Calculated properties

| formula | system | theory | remark | result |
|---|---|---|---|---|
| free-standing (112) slab of tetragonal (P42/nmc) Hf$_{0.5}$Zr$_{0.5}$O$_2$ with 8 cation layers | indexing cell: 3.6 × 3.6 × 5.2 Å, cation order: alternating Hf/Zr planes, HCl coverage: 3 per 37 Å² cell on each face | LDA on r²SCAN+rVV10 geometries | not checked against measurements; it may have no barrier to the lower form; sensitive to the arrangement of H; only metastable | magnitude of the vacuum potential step across the slab 0.14 eV |
| isolated slab with 3 metal-atom layers built from bulk P21/c ZrO$_2$ in the (-111) orientation | after adsorption of 4 H$_2$O per 44 Å² on each of the two surfaces | r²SCAN+rVV10 | not checked against measurements; some molecules are loosely bound and turn easily; sensitive to the arrangement of H | magnitude of the vacuum potential step across the slab 0.05 eV; ionisation energy change ΔIE from the bare film (bulk band-edge reference, two-face average) -1.54 eV |
| isolated slab with 5 metal-atom layers built from bulk antipolar Pbca HfO$_2$ in the (211) orientation | indices for (a, b, c) = (10.0, 5.2, 5.0) Å, 3 HF(ads) per 89 Å² on each side | LDA on r²SCAN+rVV10 geometries | not checked against measurements; sensitive to the arrangement of H | magnitude of the vacuum potential step across the slab 0.00 eV |
| freestanding (101)-oriented rutile GeO$_2$ (P42/mnm) film 6 cation layers thick | (2×1) cell, 2 HF(ads)/46 Å² on each side | LDA on r²SCAN+rVV10 geometries | not checked against measurements; sensitive to the arrangement of H | magnitude of the vacuum potential step across the slab 0.00 eV |